DFT results

[DFT (LDA)] BaAuGe (P63/mmc): D(E) averaged from about 0.2 eV below to about 0.2 eV above E_F = 0.819 states/eV per atom
[r²SCAN+D3(BJ)] TaWSe3S (Pm), -1.5% biaxial strain in the (001) plane: D(E) averaged from about 0.2 eV below to about 0.2 eV above E_F = 0.501 states/eV per atom, energy relative to the unstrained structure = 7.237 meV/atom, avg. in-plane stress (+ = tension) = -3.704 GPa